DFT results

[optB86b-vdW] YAlO3 (space group R32): conduction-band effective mass = 0.49 m₀
[DFT (PBE)] Fe₃CoNi₂ (space group Pmmm), pressurized to 7.5 GPa: cell volume per atom = 10.9 Å3/atom
[SevenNet-0 (machine-learned potential)] HfTi₃NbN₅ (space group R3m), (0001)-plane biaxial strain: -1%: strain-induced change in total energy = 1.801 meV/atom, average in-plane stress (tensile positive) = -2.789 GPa
[MACE-MPA-0 (machine-learned potential)] Ga₃AlP₃As (space group Cm), +3% uniaxial strain parallel to [010]: cell volume per atom = 21.8 Å3/atom